Simulation summary

compound & symmetry & case & functional & remark & result \\
\hline
zinc-blende boron nitride & - & V$_\text{B}$-Si$_\text{B}$ pair, charge -1, spin 1/2, about Cs symmetry, nucleus: N with 2 B at 1.47 Å and 1 Si at 1.62 Å, 2.64 Å from the atom with the most spin & PBEsol on HSE06 geometries & - & a$_{iso}$(¹⁴N) 1.81 MHz; axial part b of the ¹⁴N hyperfine interaction (A∥ = a$_{iso}$ + 2b) 1.40 MHz; ¹⁴N quadrupole coupling constant e²qQ/h -2.43 MHz; local spin population from Voronoi analysis 0.025 electrons \\
wurtzite aluminum nitride & P6$_{3}$mc & V$_\text{Al}$-Y$_\text{Al}$ pair, charge -2, spin 1/2, about Cs symmetry, nucleus: N with 4 Al at 1.87 to 2.23 Å, 2.82 Å from the atom with the most spin & PBEsol on HSE06 geometries & - & a$_{iso}$(¹⁴N) 8.31 MHz; axial part b of the ¹⁴N hyperfine interaction (A∥ = a$_{iso}$ + 2b) 3.69 MHz; ¹⁴N quadrupole coupling constant e²qQ/h 0.57 MHz; local spin population from Voronoi analysis 0.074 electrons \\
hexagonal gallium nitride & - & Mg$_\text{Ga}$-Cd$_\text{Ga}$ pair, charge 0, spin 1, about Cs symmetry, nucleus: N with 2 Ga at 1.92 Å, 1 Mg at 2.06 Å and 1 Cd at 2.21 Å, with the most spin & PBEsol on HSE06 geometries & - & a$_{iso}$(¹⁴N) 5.30 MHz; axial part b of the ¹⁴N hyperfine interaction (A∥ = a$_{iso}$ + 2b) 7.03 MHz; ¹⁴N quadrupole coupling constant e²qQ/h 2.15 MHz; local spin population from Voronoi analysis 0.421 electrons \\
sinoite (disilicon dinitride oxide) & - & O$_\text{N}$-N$_\text{O}$ pair, charge -1, spin 1/2, about C1 symmetry, nucleus: N with 3 Si at 1.72 to 1.75 Å, 1.75 Å from the atom with the most spin, the higher in isotropic coupling's size of 2 such & hybrid DFT (HSE06) & this charge is never the stable one & a$_{iso}$(¹⁴N) 24.8 MHz; axial part b of the ¹⁴N hyperfine interaction (A∥ = a$_{iso}$ + 2b) 3.19 MHz; ¹⁴N quadrupole coupling constant e²qQ/h -2.14 MHz; EFG asymmetry parameter η 0.32; local spin population from Voronoi analysis 0.064 electrons; PAW-sphere s spin population of the atom 0.008 electrons \\
β-silicon nitride & - & point defect Sc$_\text{Si}$, charge 0, spin 1/2, about Cs symmetry, nucleus: N with 3 Si at 1.71 to 1.74 Å, 2.74 Å from the atom with the most spin, mean of 2 alike & r2SCAN on HSE06 geometries & in a test radical the isotropic part was over 25% off the all-electron value & a$_{iso}$(¹⁴N) 0.70 MHz; axial part b of the ¹⁴N hyperfine interaction (A∥ = a$_{iso}$ + 2b) 1.56 MHz \\